Simulation summary

PET-OMat-S (machine-learned potential) gives trigonal TaMoSiC₃ (P3m1, trigonal) a formation energy of 0.19 eV atom⁻¹.